Task: estimate the r²SCAN+rVV10//rev-vdW-DF2 result for the dissociation of adsorbed PF into adsorbed F and P on Al-terminated RuAl(100) (remark: not checked against measurements).
Answer: reaction energy (each species adsorbed separately) -2.40 eV

Task: estimate the CCSD(T)//ωB97X-D3(BJ) result for the splitting of a free OBr2 molecule into neutral BrO and Br fragments (remark: not checked against measurements).
Answer: bond dissociation energy at 0 K 1.30 eV

Task: estimate the r²SCAN+rVV10 on rescaled r²SCAN geometries result for F_i migration in intermetallic OsAl (Pm-3m, No. 221) (remark: not checked against measurements).
Answer: migration barrier for diffusion in three dimensions (without zero-point energy) 0.43 eV and migration barrier for diffusion in three dimensions (with zero-point energy from r2SCAN) 0.42 eV

Task: estimate the HISS + one-dimensional multiphonon theory with HSE06 coupling result for V_O in indium gallium zinc oxide InGaZnO4 (P2/m, No. 10) (with an ordered cation distribution, O site with local environment 3 In + 1 Zn, mean neighbour distance 2.12 Å, net spin moment 1 μB when the charge is +1 and 0 μB when it is 0, in a metastable geometry when it is 0) (remark: one charge is never the lowest (negative U); one vibration describes it poorly; near or past the s-wave limit, so it only shows fast capture; such values missed their lab check badly, and real capture can be far faster).
Answer: direct multiphonon capture cross-section at 300 K (electron capture at charge +1) 5.2e-12 cm²

Q: What does B2GP-PLYP-D3(BJ)//ωB97X-D3(BJ) give for the gas-phase EI fragmentation pathway FeF2(CO) + e⁻ → FeF(CO) + F⁺ + 2e⁻ (remark: not checked against measurements; spin-contaminated)?
A: The thermochemical threshold energy at 0 K is 22.01 eV.

Q: What does PBEsol ΔSCF on r²SCAN+rVV10 geometries give for a C atom (in C9H24HfN3; bonded to 2 H, N and C; one of 3 alike) of the adsorbed product of the step Hf(NEtMe)4 → Hf(NEtMe)3* + NEtMe* on clean monoclinic HfO2(-111) surface (θ = 0.76 nm⁻²) (remark: its lab check passed, but had no case like this; the product may have lower forms)?
A: The core-level C 1s binding energy (from the vacuum level of the adsorbate-free surface, calibrated to one measured line) is 291.01 eV.

Q: What does ωB97M-V/SMD//B3LYP-D4 give for the first transition state in the aqueous oxidation of the Ge-Si bond of Ge(GeH3)(SiH3)(OH)-SiH3 (a cluster model of SiGe) by H2O2 (3 further explicit waters, etchant at 1 mol/L, multistep oxidation; at this point: Si-O forms and 2 H transfers)?
A: The Ge-Si Wiberg bond order (bond to the leaving group) is 0.90, the intrinsic atomic orbital charge on the central Ge is 0.27 e and the intrinsic atomic orbital charge on the leaving Si is 0.59 e.

Q: What does ωB97M(2)//PBE0-D3(BJ) give for the gas-phase reaction TiCp(OMe)3 + H2O → TiCp(OH)(OMe)2 + MeOH (remark: not checked against measurements; the barrier from the reactants' complex may be much higher)?
A: The activation enthalpy at 298 K (one step, from separated reactants) is 25.9 kJ/mol.

Task: estimate the r²SCAN with semicore states result for a Zn atom (bonded to 4 O at 1.93 to 2.02 Å) (the higher in coupling of 2 such) in amorphous In-Zn-O with In:Zn = 1:1 (no defects, quench #1) (remark: such values missed their lab check; a learned potential made the glass).
Answer: quadrupole coupling C_Q of ⁶⁷Zn 15.5 MHz

Task: estimate the HSE06 result for V_Si in Si (charge -1, spin 1/2, about C2v symmetry, nucleus: Si with 4 Si at 2.36 to 2.37 Å, 6.12 Å from the atom with the most spin, mean of 2 alike) (remark: not the lowest state that a search found; the ground state is unsure; the isotropic part lacks core polarization).
Answer: principal ²⁹Si hyperfine value (smallest in size) -7.77 MHz, principal ²⁹Si hyperfine value (middle in size) -8.05 MHz and principal ²⁹Si hyperfine value (largest in size) -13.3 MHz

Task: estimate the r²SCAN+rVV10//rev-vdW-DF2 result for the reaction Rh(cod)(Cp)* + O* → Rh(cyclo[CCHCHCHCH])(cod)* + OH* on Rh(211) (cod: 1,5-cyclooctadiene) (remark: this method puts whole depositions too far uphill; the slab's lower magnetic state isn't used).
Answer: reaction energy (each species adsorbed separately) -1.35 eV

Q: What does RPBE//rev-vdW-DF2 give for the reaction Cu(hfac)2* → Cu(hfac)* + hfac* on Al-terminated θ-CuAl2(001) precovered with 2.7 CH3 per nm² (1.83 nm² cell, hfac: hexafluoroacetylacetonate) (remark: the saddle has no imaginary mode on a rigid slab; the surface itself rearranges)?
A: The energy of the transition state relative to the gas-phase reactant is -2.48 eV and the energy of the transition state less that on the clean surface, both relative to the gas is 0.51 eV.

Q: What does r²SCAN+rVV10 give for HF/InP(110) (6.1 molecules nm⁻² adsorbed on the clean surface) (surface area of 1.47 nm² per cell) (remark: from a provisional projection)?
A: The mean F-In ICOHP (added F bonded to 1 H and 1 In) is -3.01 eV, the mean F-In bond order ICOBI (added F bonded to 1 H and 1 In) is 0.31, the mean F-H ICOHP (added F bonded to 1 H and 1 In) is -5.85 eV and the mean F-H bond order ICOBI (added F bonded to 1 H and 1 In) is 0.41.

Q: What does rev-vdW-DF2 give for SiH2Br adsorbed on Si-terminated ZrSi2(021) (axes c < a < b)?
A: The net Bader charge on the adsorbate is -0.29 e, the work function change on adsorption (one adsorbate per 0.92 nm²) is -0.06 eV and the highest harmonic wavenumber of the adsorbate is 2163 cm-1.

Task: estimate the LAK on r²SCAN geometries result for an O atom (neighbours In at 2.11 Å (which has 5 O), In at 2.15 Å (5 O), In at 2.19 Å (6 O); 2.65 Å from the defect) at an O vacancy holding one H (charge 0; as H on metal; the missing O was bonded to 3 In and 1 Zn; nearest metals In at 1.9 Å, Ga at 1.9 Å, In at 2.5 Å, In at 3.0 Å and Zn at 3.0 Å) in amorphous In-Ga-Zn oxide (In:Ga:Zn = 4:1:1) (remark: not checked against measurements; a learned potential made the glass; the structure isn't a minimum in HSE06; it may ionize in a larger cell; this form is never the stable one in HSE06).
Answer: isotropic ¹⁷O hyperfine coupling -37.2 MHz, principal ¹⁷O hyperfine value (smallest in size) -24.1 MHz, principal ¹⁷O hyperfine value (middle in size) -24.3 MHz and principal ¹⁷O hyperfine value (largest in size) -63.1 MHz

Q: What does r²SCAN on r²SCAN+rVV10 geometries give for a surface Ti atom (bonded to 8 Si, and to Cl of the adsorbate; level with the adsorbate-free surface's top heavy atom; one of 3 alike) beside reacted SiCl4 (split into Cl3Si (on Si and Ti) and Cl (on Ti)) on bare C54-TiSi2(001) (coverage 0.64 per nm²) (remark: the thin slab distorts; the surface is metastable, as it has a lower form; other products may be lower)?
A: The Bader charge of Ti (ground state) is 1.27 e, the Bader charge of Ti (with the core hole, counting its charge) is 0.86 e and the range of the initial-state Ti 2p3/2 shifts over the like atoms (highest less lowest) is 0.33 eV.

Q: What does r²SCAN on r²SCAN+rVV10 geometries give for the reaction Si-OH + H2 → Si-H + H2O of one molecule with one Si-OH bond in a-SiO2 (1 OH per 6 Si, Si36O75H6 supercell) (average of 3 typical bonds) (remark: barely checked against measurements; the glass is a bond-switching model; probably about 0.2 eV too low, to judge by coupled cluster on molecules)?
A: The transition-state energy (relative to the free gas and the empty glass) is 2.41 eV and the activation barrier (from the molecule's lowest state beside the bond) is 2.31 eV.

Task: estimate the RPBE//rev-vdW-DF2 result for the elementary step CH2N* → HCN* + H* at the Al/Rh-terminated (110) surface of RhAl.
Answer: activation barrier from the adsorbed reactant 1.09 eV

Task: estimate the LAK on r²SCAN geometries result for an O atom (bonded to 3 Ga; 3.93 Å from the defect) at interstitial H (charge +1; as a hydroxyl; nearest metals Ga at 2.3 Å, Ga at 2.4 Å, Ga at 2.4 Å, Ga at 2.8 Å and Ga at 3.0 Å) in amorphous-phase Ga2O3 (remark: such values missed their lab check; a learned potential made the glass).
Answer: quadrupole coupling C_Q of ¹⁷O 6.41 MHz

Task: estimate the r²SCAN result for the V_C-N_C complex in 4H-SiC (P63mc, No. 186) (4H polytype, charge -1, Cs symmetry, atom: the defect's N, with 3 Si as neighbours).
Answer: on-site force constant (stiffest axis, with all other atoms held) 26.6 eV/Å², on-site force constant (middle axis, with all other atoms held) 26.0 eV/Å² and on-site force constant (softest axis, with all other atoms held) 10.6 eV/Å²

Q: What does r²SCAN+rVV10 give for one triplet O2 molecule in PSG with a 1:8 P:Si atomic ratio (modeled as Si32P4O74) (at one cell's bottleneck, in a ring of 9 Si, 1 P and 10 O atoms, centred 1.44 Å from the nearest atom of the undisturbed glass, closest contact O to O 2.55 Å, at the transition state) (remark: the glass is a bond-switching model; the search can miss sites where the gas takes an electron or reacts)?
A: The Bader charge of the molecule is -0.04 e, the share of the free molecule's spin that stays on it is 0.98, the bond length in the molecule is 1.222 Å, the largest displacement of an atom of the glass is 1.71 Å and the strain energy of the glass is 0.51 eV.

Task: estimate the r²SCAN on r²SCAN+rVV10 geometries result for a surface W atom (bonded to 10 W, and to Si and C of the adsorbate; 0.1 Å above the adsorbate-free surface's top heavy atom) beside the adsorbed product of the step SiMe3* → SiMe2* + Me* (earlier: SiMe3(NMe2) dissociates at its bond to NMe2) on bare W(110) (coverage 0.88 per nm²) (remark: the product may have lower forms).
Answer: Bader charge of W (ground state) 0.11 e and Bader charge of W (with the core hole, counting its charge) -0.48 e

Task: estimate the transition-state theory on rev-vdW-DF2//r²SCAN+rVV10 result for the ligand transfer F* + AlCl(CH3)2 → CH3* + AlFCl(CH3), which hands CH3 to a top Y atom (originally bonded to 8 F) on (010) surface of YF3 (surface area of 1.66 nm² per cell) (remark: r2SCAN+rVV10 missed its lab check on barriers; a higher saddle may lie on the way; a lower path may exist; the products lie above the transition state).
Answer: log10 of the rate of crossing the barrier in s⁻¹ (from the gas at 1 Torr, per free site, 250 °C) -2.8, log10 of the rate of crossing the barrier in s⁻¹ (from the gas at 1 Torr, per free site, 350 °C) -2.4, log10 of the rate constant of crossing the barrier in s⁻¹ (from the adsorbed state, 150 °C) -4.9, log10 of the rate constant of crossing the barrier in s⁻¹ (from the adsorbed state, 250 °C) -1.6 and log10 of the rate constant of crossing the barrier in s⁻¹ (from the adsorbed state, 350 °C) 0.6

Task: estimate the r²SCAN on r²SCAN+rVV10 geometries result for reacted HI (split into I (on Ru) and H (on Ru)) on Ru(0001) with a quarter monolayer of atomic oxygen adsorbed at hcp hollows in a (2×2) arrangement (θ = 0.99 nm⁻²) (remark: other products may be lower).
Answer: work function with the adsorbate 4.88 eV